{"compound": "LaCo2Al2", "space_group": "I4/mmm", "method": "r2SCAN", "total magnetic moment per atom [μ_B/atom]": 0.0}
{"compound": "half-Heusler ZrCoSb", "space_group": "F4̄3m, no. 216", "method": "PBE", "heat of formation [eV per atom]": -0.8}
{"compound": "Ac2MgGeO6", "space_group": "Fm-3m", "method": "r2SCAN", "average volume per atom [A^3/atom]": 12}
{"compound": "ScWC₂", "space_group": "I4₁/amd, no. 141", "method": "PBE", "heat of formation [eV per atom]": -0.4}